Compound & Symmetry & System & Theory & Remark & Surface energy γ [J/m^2] \\
\hline
GaIn$_{3}$N$_{4}$ (120) & Pmn2$_{1}$, no. 31 & - & r²SCAN & - & 1.60 \\
GaIn$_{4}$N$_{5}$ (100) & P2$_{1}$, no. 4 & - & r²SCAN & - & 1.57 \\
In$_{2}$Th$_{6}$O (211) & Fm$\bar{3}$m, no. 225 & - & r²SCAN & - & 1.04 \\
In$_{2}$Sc$_{6}$O (311) & Fm$\bar{3}$m, no. 225 & - & r²SCAN & - & 1.38 \\
Co$_{2}$ZrSi$_{2}$ (103) & I4/mmm, no. 139 & no spin & r²SCAN & - & 2.18 \\
SnGa$_{2}$BeP$_{4}$ (110) & I$\bar{4}$, no. 82 & - & r²SCAN & may be polar & 1.01 \\
Ga$_{4}$Ti$_{8}$N (10$\bar{1}$0) & P6$_{3}$/mmc, no. 194 & - & r²SCAN & - & 1.62 \\
Zr4W2GaB10 & P-6m2 & (0001) surface & r²SCAN & - & 2.47 \\